Simulation summary

TaVPt₆ (space group P4/mmm, tetragonal); DFT-r2SCAN; nearest neighbours (Pt–Pt) 2.77 Å; nearest neighbours (Ta–Pt) 2.77 Å; nearest neighbours (V–Pt) 2.79 Å
Na₃GdCl₆ (space group R3, rhombohedral); r²SCAN+rVV10; nearest neighbours (Gd–Cl) 2.66 Å; nearest neighbours (Na–Cl) 2.72 Å
YPt₃Al₂ (space group P6₃/mmc, hexagonal); DFT-r2SCAN; nearest neighbours (Pt–Al) 2.54 Å; nearest neighbours (Y–Pt) 2.96 Å
La₄Cu₅As₈ (space group Amm2, orthorhombic); DFT-r2SCAN; nearest neighbours (Cu–As) 2.47 Å; nearest neighbours (La–As) 3.11 Å
Hf₄GaSb (space group P4/mcc, tetragonal); DFT-r2SCAN; nearest neighbours (Ga–Ga) 2.76 Å; nearest neighbours (Sb–Sb) 2.76 Å; nearest neighbours (Hf–Ga) 2.82 Å
Ni₈Pt₆Zn (space group P-1, triclinic); DFT-r2SCAN; nearest neighbours (Ni–Pt) 2.54 Å; nearest neighbours (Pt–Zn) 2.59 Å
MgPd₅Bi (space group P4/mmm, tetragonal); DFT-r2SCAN; nearest neighbours (Pd–Bi) 2.76 Å; nearest neighbours (Mg–Pd) 2.78 Å; nearest neighbours (Pd–Pd) 2.78 Å
HgInZrI₆ (space group P312, trigonal); r²SCAN+rVV10; nearest neighbours (Zr–I) 2.88 Å; nearest neighbours (In–I) 3.02 Å; nearest neighbours (Hg–I) 3.58 Å